Q: What does AM05 give for ordered Co2Si0.5Ge0.5 (Pmn2_1, orthorhombic)?
A: The magnetization M is 0.21 Bohr magnetons per atom.

Q: What does PBEsol give for BaF6Mo (R-3, rhombohedral) (+2.25% shear, axes [11-20] and [0001])?
A: The magnetization M is 0.25 Bohr magnetons per atom.

Q: What does HSE06 give for CoF6Ga (R-3, rhombohedral) (in the CrCoF6 lattice)?
A: The magnetization M is 0.50 Bohr magnetons per atom.

Task: estimate the OFR2 result for BaLuMn2O6 (P4/mmm, tetragonal).
Answer: magnetization M 0.70 Bohr magnetons per atom

Task: estimate the PBEsol result for Ag3CoNi4 (P4mm, tetragonal) (+1.5% isotropic strain within the (100) plane).
Answer: magnetization M 0.47 Bohr magnetons per atom

Task: estimate the AM05 result for Fe5Pb (P-3m1, trigonal) (in the Fe5Ge lattice).
Answer: magnetization M 1.82 Bohr magnetons per atom

Task: estimate the HSE06 result for Hf2MnS4 (C2/m, monoclinic).
Answer: magnetization M 0.60 Bohr magnetons per atom

Q: What does r2SCAN+SOC give for Al2Co (I4/mmm, tetragonal) (in the RuAl2 lattice)?
A: The magnetization M is 0.33 Bohr magnetons per atom.

Task: estimate the MS2 result for CoFeSb2Ti2 (R3m, rhombohedral).
Answer: magnetization M 0.17 Bohr magnetons per atom

Task: estimate the PBEsol+SOC result for CoCuO4 (Cmmm, orthorhombic).
Answer: magnetization M 0.34 Bohr magnetons per atom

Q: What does PBEsol give for VAu6Li (P4/mmm) (on the lattice of VAu6Cu)?
A: The magnetization M is 0.00 Bohr magnetons per atom.

Task: estimate the PBEsol result for BBiOV (P4/nmm, tetragonal).
Answer: magnetization M 0.41 Bohr magnetons per atom